DFT results

crystal; space group; case; theory; remark; result; observed
C3 Hf4 N1; Pm-3m, No. 221; -; SevenNet-0 (machine-learned potential); -; incompressibility 257 GPa; -
aluminum oxychloride; Pmmn, No. 59; two-dimensional (2D) nanosheet, 2 layers thick; DFT (r2SCAN); -; theoretical band gap 6.88 eV; -
Bi1 K4 O12 Sb2 Ta1; I4/mmm, No. 139; -; DFT-PBEsol; doubtful: it includes the strain energy of another functional's geometry; E_f -1.64 eV per atom; -
Na2S; -; (111) film, about 11 Å thick, with Li for the outermost Na; BLYP; -; electron affinity 1.77 eV; -
ordered Ga0.8Al0.2Sb0.6As0.4; Imm2, No. 44; -; DFT (r2SCAN); -; average nearest-neighbor distance around As (CN = 4) 2.491 Å; -
F6 Na2 Th1; P-62m, No. 189; neutral Th-on-Na antisite (Th_Na), calculated in a cell of 27 atoms; DFT-PBEsol; -; "total spin moment per cell 3 μ_B; maximum local spin moment 0.499 μ_B"; -
ordered Mo0.5W0.5Se0.5Te1.5; -; two-dimensional (2D) nanosheet; PW91+SOC; doubtful: it includes the strain energy of another functional's geometry; ΔE_mix vs. isostructural 2D W2SeTe3 and 2D Mo2SeTe3 2.885 meV per atom; -
IrRh5; C2/m; (100) surface, 6.6 Å film; DFT-PBE; -; E_surf 2.05 J m-2; -
(010) Ge1 Sb2 Sn1 Te5 surface; Cm, No. 8; 12.2 Å thick layer; DFT-PBE; doubtful: it includes the strain energy of another functional's geometry; E_surf 0.12 J m-2; -
Cd2 Mn1 S3; P3m1, No. 156; Se-for-S substitution (Se_S) (next to 3 Cd and 1 Mn), 1 of 12 replaced; DFT (r2SCAN); not the ground state; "total spin moment per cell 20 μ_B; maximum local spin moment 4.317 μ_B"; -
ordered Sn0.375Si0.625; P-43m, No. 215; -; PET-OMat-S (machine-learned potential); -; incompressibility 61 GPa; -
(11-20) hexagonal zinc selenide surface; -; 8.0 Å thick layer; WC; -; theoretical direct gap E_g,dir 2.212 eV; bulk ZnSe (wurtzite, P63mc): band gap = 2.83 eV
calcite-type InBO3; R-3c; neutral In vacancy, 40-atom cell, from the pure elements; TPSS; doubtful: it includes the strain energy of another functional's geometry; E_form 9.49 eV; -
GaB3N3As; Cm; sheet, 1 layer; DFT (r2SCAN); -; theoretical direct gap E_g,dir 1.012 eV; -
Mo1 S1 Se3 Ta1; P3m1, No. 156; -; r2SCAN+D3(BJ); -; "lattice constant a 3.346 Å; lattice parameter c 12.77 Å"; -
(100) tetragonal hafnium oxide surface; -; 7.1 Å thick layer; DFT-PBEsol; -; electron affinity 2.03 eV; HfO2 (phase not stated): electron affinity = 2.7 eV